Computed values

Crystal  Symmetry  Method  ε2 at 0.5 eV excluding the intraband (Drude) term  ε2 at 0.75 eV excluding the intraband (Drude) term  ε2 at 1 eV excluding the intraband (Drude) term  ε2 at 1.25 eV excluding the intraband (Drude) term  ε2 at 1.5 eV excluding the intraband (Drude) term  ε2 at 2 eV excluding the intraband (Drude) term
intermetallic Pd6Pt2Cu  #12  r2SCAN meta-GGA  160  63  40  30  23  16